Calculated properties

[CCSD(T)//ωB97X-D3(BJ)] appearance of Be⁺ from gas-phase BeS under electron impact (co-products: S + 2 e⁻) (remark: not checked against measurements): thermochemical threshold energy at 0 K = 12.47 eV
[r2SCAN-D4//ωB97X-D3(BJ)] the gas-phase dissociative electron attachment e⁻ + AlCl(NMe3) → Al(NMe3) + Cl⁻ (remark: not checked against measurements): thermochemical threshold energy at 0 K = 1.54 eV
[r2SCAN-D4//ωB97X-D3(BJ)] gas-phase ion-pair formation e⁻ + SiCpCl → SiCl⁺ + Cp⁻ + e⁻ (remark: not checked against measurements): thermochemical threshold energy at 0 K = 8.86 eV
[r2SCAN-D4//ωB97X-D3(BJ)] gas-phase electron-impact dissociative ionization e + SiBr₃ → SiBr₂⁺ + Br + 2e (remark: not checked against measurements): thermochemical threshold energy at 0 K = 11.48 eV
[PBE0-D3(BJ)//ωB97X-D3(BJ)] gas-phase dissociative ionization e⁻ + SnMe(OMe)2 → Sn(OMe)2⁺ (rearranged) + CH3 + 2 e⁻ (remark: not checked against measurements): thermochemical threshold energy at 0 K = 9.07 eV
[r2SCAN-D4//ωB97X-D3(BJ)] the gas-phase dissociative electron attachment e⁻ + GeH3(NEt2) → GeH2(NEt2) + H⁻ (remark: not checked against measurements): thermochemical threshold energy at 0 K = 2.49 eV
[PBE0-D3(BJ)//ωB97X-D3(BJ)] dissociative attachment of a free electron to MoClI (gas phase, products MoI⁻ and Cl) (remark: not checked against measurements): thermochemical threshold energy at 0 K = 2.41 eV
[B2GP-PLYP-D3(BJ)//ωB97X-D3(BJ)] gas-phase ion-pair dissociation e⁻ + BOCl₂ → BCl₂⁺ + O⁻ + e⁻ (remark: not checked against measurements): thermochemical threshold energy at 0 K = 11.62 eV
[r2SCAN-D4//ωB97X-D3(BJ)] gas-phase ion-pair formation e⁻ + ZrCl3(dmp) → ZrCl2(dmp)⁺ + Cl⁻ + e⁻, dmp: 3-dimethylaminopropyl (remark: not checked against measurements): thermochemical threshold energy at 0 K = 6.93 eV
[PBE0-D3(BJ)//ωB97X-D3(BJ)] the gas-phase ion-pair formation e⁻ + GeMe2F → GeMeF⁺ + CH3⁻ + e⁻ (remark: not checked against measurements): thermochemical threshold energy at 0 K = 10.70 eV
[B2GP-PLYP-D3(BJ)//ωB97X-D3(BJ)] gas-phase dissociative ionization e⁻ + La(vinyl)Cl2 → LaCl2⁺ + C2H3 + 2 e⁻ (remark: not checked against measurements): thermochemical threshold energy at 0 K = 9.36 eV
[PBE0-D3(BJ)//ωB97X-D3(BJ)] the gas-phase ion-pair formation e⁻ + SiHCl2I → SiCl2I⁺ + H⁻ + e⁻ (remark: not checked against measurements): thermochemical threshold energy at 0 K = 10.65 eV